{"compound": "NaFeF4 (sodium tetrafluoroferrate)", "space_group": "Cmcm", "method": "r2SCAN+U", "remark": "the magnetic order is undecided", "largest atomic magnetic moment [Bohr magnetons]": 3.86, "magnetisation μ_0M [T]": 0.62, "E(lowest non-FM order) − E(FM) [meV per magnetic atom]": 0.0}
{"compound": "CsFeGe2O6", "space_group": "P1", "method": "r2SCAN+U", "largest atomic magnetic moment [Bohr magnetons]": 3.81, "magnetisation μ_0M [T]": 0.00, "E(lowest non-FM order) − E(FM) [meV per magnetic atom]": -7}